Within binary-encounter-Bethe (BEB) theory on G0W0 levels//ωB97X-D3(BJ), gaseous CHFI2 (name: fluorodiiodomethane) (remark: not checked against measurements) is found to have a total electron impact ionisation cross-section at 70 eV of 13.6 Å², a total electron impact ionisation cross-section at 100 eV of 12.8 Å², a total electron impact ionisation cross-section at 200 eV of 9.79 Å², a total electron impact ionisation cross-section at 500 eV of 5.61 Å² and a total electron impact ionisation cross-section at 1000 eV of 3.37 Å².